formula & space group & method & calculated smallest valence-to-conduction band separation at the same k-point [eV] & calculated SOC-corrected band gap [eV] \\
\hline
RbLiMgO2 & C2/m & HSE06 & 5.01 & 4.96 \\